Al2SbAs (P-4m2), Be on Al's site, an ordered alloy by r2SCAN+rVV10 -> net atomic charge of Be from Bader analysis, defect charge state 0 1.52 e, net atomic charge of Be from Bader analysis, defect charge state -1 1.54 e
wurtzite cadmium sulfide, beryllium at the cadmium position (Be_{Cd}) by r2SCAN+rVV10 -> net atomic charge of Be from Bader analysis, defect charge state 0 1.68 e
tetragonal ordered In₀.₅Al₀.₅P (P-4m2, tetragonal), beryllium at the indium position (Be_{In}) by r²SCAN -> net atomic charge of Be from Bader analysis, defect charge state -1 1.61 e
LiNbO3-type lithium tantalate, beryllium at the tantalum position (Be_{Ta}) by r²SCAN (remark: this charge state isn't settled) -> net atomic charge of Be from Bader analysis, defect charge state +3 1.76 e, net atomic charge of Be from Bader analysis, defect charge state +2 1.76 e, net atomic charge of Be from Bader analysis, defect charge state +1 1.76 e, net atomic charge of Be from Bader analysis, defect charge state 0 1.76 e, net atomic charge of Be from Bader analysis, defect charge state -3 1.76 e